Calculated properties

Q: What does r2SCAN give for orthorhombic La₂PdPt [Amm2]?
A: The bulk elastic modulus is 80 GPa.